| Compound | System | Method | Remark | Standard Gibbs energy change (ΔG°, 25 °C) [kJ mol⁻¹] |
|---|---|---|---|---|
| the aqueous conversion of [La(H3SiO4)(OH)(H2O)6]⁺ (square antiprismatic, singlet, ligand bound by 1 O, protonated at O ×3) to [La(H3SiO4)(OH)(H2O)4]⁺ (octahedral, singlet, ligand bound by 1 O, protonated at O ×3) | balanced by liquid water; ligand, in any protonation state: silicate | LC-ωPBE-D3(BJ)/SMD//B3LYP-D4 with no outer waters | not checked against measurements | 11.5 |